First-principles data

rhombohedral V3Tl2CsF12 (R-3m, rhombohedral) by r2SCAN+U shifted to the HSE06 gap -> refractive index at 589 nm (E ⊥ c) 1.60, real part of the refractive index for E ∥ c at 589 nm 1.65